First-principles data

BN in P-6m2, sheet, 2 layers by rSCAN (remark: doubtful) => electron affinity 1.16 eV [expt.: BN (cubic, F-43m): electron affinity -0.3 eV]
BiSbI6, sheet by PBE => electron affinity 4.03 eV